Simulation summary

LiMgIr4Sn4 (P21/m), superlattice, 2/2 stacking by MACE-MPA-0 (machine-learned potential) => bulk modulus K 119 GPa
BaSrAu2Si2 (P-6m2), superlattice, 1/1 stacking by DFT-r2SCAN => density 7.236 g/cm3, avg. NN distance rNN 2.810 Å, unit-cell edge length a 4.309 Å, unit-cell parameter c 9.632 Å, mean interatomic distance between strontium and its 12 nearest neighbouring atoms 3.389 Å, mean interatomic distance between barium and its 12 nearest neighbouring atoms 3.538 Å
Cs2MnCdBr6 (P-6m2), 2 + 2 superlattice by DFT-HSE06 (remark: not the ground state) => computed energy gap 3.86 eV
Al6BiSbTe4 (P4/nmm), superlattice, 2/2 stacking by DFT-PBEsol => electronic DOS in a window of about ±0.4 eV centered on the Fermi energy 0.350 states/eV per atom
CoNiSi2 (P21/m), superlattice, 2/2 stacking by DFT-PBEsol => electronic DOS in a window of about ±0.4 eV centered on the Fermi energy 0.408 states/eV per atom, spin polarization near EF -16.54 %, maximum local spin moment 0.323 μ_B
HfNbCr4 (F-43m) by WC (remark: doubtful: it includes the strain energy of another functional's geometry) => formation energy from the elements -0.09 eV/atom
Mg2CoZn3 (R-3m) by HSE03 => computed energy gap 0.00 eV
AlGaSnBi2 (P4/nmm), superlattice, 1/1 stacking by MS-PBEl => reflectance at 589 nm 82.23 %, index of refraction at 589 nm 1.972, absorption index k at 589 nm 5.962, index of refraction at 193 nm 0.351, absorption index k at 193 nm 2.075
Hg2SnGeAs4 (I-4) by vdW-DF2 (remark: doubtful: it includes the strain energy of another functional's geometry) => formation energy from the elements 0.16 eV/atom
MgMnW2O8 (P-1), superlattice, 2/2 stacking by r2SCAN+rVV10 (remark: not the ground state) => maximum local spin moment 4.233 μ_B
Ti2GaGe (P63/mmc) by DFT (LDA) => electronic DOS in a window of about ±0.4 eV centered on the Fermi energy 0.697 states/eV per atom
MgZnPN3 (Cm), superlattice, 2/2 stacking by DFT-HSE06 => mean interatomic distance between zinc and its 4 nearest neighbouring atoms 2.067 Å, mean interatomic distance between magnesium and its 4 nearest neighbouring atoms 2.065 Å